DFT results

Y2Pd6B (No. 166) | r2SCAN | heat of formation: -0.85 eV atom⁻¹